First-principles data

According to Meep, on r2SCAN+rVV10, AgRh2Ir3Sb4Te2Se6 (space group P3) has a WGP extinction ratio at λ = 365 nm of 41.0 dB and a TM transmittance of the wire grid at 365 nm of 62 %.